First-principles data

r²SCAN+SOC gives the (010) surface of Cu2SnS3 (space group Imm2) (t_film = 22.8 Å) a surface energy γ of 0.36 J/m2.
PET-OMat-S (machine-learned potential) gives the (110) surface of Ca2BiAs (space group P4/mmm) (7.5 Å film) a surface energy γ of 0.39 J/m2.
DFT-HSE06 predicts that the (100) surface of AgCu (space group P4/nmm) (t_film = 5.7 Å) (remark: doubtful: it includes the strain energy of another functional's geometry) has a surface energy γ of 1.10 J/m2.
DFT-PBEsol predicts that the (110) surface of Ti4MnRh3 (space group P4/mmm) (6.3 Å film) has a surface energy γ of 2.38 J/m2.
DFT-r2SCAN gives the (100) surface of In2AlSb3 (space group Pmmn) (t_film = 7.5 Å) (remark: doubtful: it includes the strain energy of another functional's geometry) a surface energy γ of 0.47 J/m2.
DFT-r2SCAN gives the (10-10) surface of MoBiF6 (space group R-3) (t_film = 4.9 Å) a surface energy γ of 0.29 J/m2.
DFT-HSE06 predicts that the (10-10) surface of ZrNb2CN2 (space group P-3m1) (t_film = 5.5 Å) (remark: doubtful: it includes the strain energy of another functional's geometry) has a surface energy γ of 2.42 J/m2.
r²SCAN+rVV10 predicts that the (100) surface of Ti2NiP (space group P21/m) (t_film = 9.1 Å) (remark: doubtful: it includes the strain energy of another functional's geometry) has a surface energy γ of 2.66 J/m2.